Simulation summary

r2SCAN-L gives L10 FeNi in P4/mmm (+2.4% uniaxial strain along [001]) a density of states within about 0.2 eV of the Fermi level of 0.594 states/eV per atom, a mean Fermi velocity of 4.870 10⁵ m/s, a spin polarisation near the Fermi level of -49.39 %, a largest spin moment on one atom of 2.724 μB, an energy relative to the unstrained cell of 3.549 meV/atom and a uniaxial stress, positive in tension of 4.758 GPa. Experiment gives unstrained Fe0.5Ni0.5 (alloy, Fm-3m) an ordered moment of 2.54 μB (single crystal, for Fe, 300 K, disordered, neutron scattering).
DFT-PBEsol predicts that InCo2Nb2 in P4/mbm (uniaxial strain ∥ [100]: +3%) has a density of states within about 0.2 eV of the Fermi level of 0.769 states/eV per atom, an energy relative to the unstrained cell of 6.325 meV/atom and a uniaxial stress, positive in tension of 4.287 GPa.
vdW-DF-C09 predicts that Mn2Ti7 in C2/m ((001) biaxial strain, ε = +1.6%) has a density of states within about 0.2 eV of the Fermi level of 1.054 states/eV per atom.
DFT (LDA) gives Hf5Al in P-62m (on the lattice of Ti5Al) a density of states within about 0.2 eV of the Fermi level of 0.593 states/eV per atom.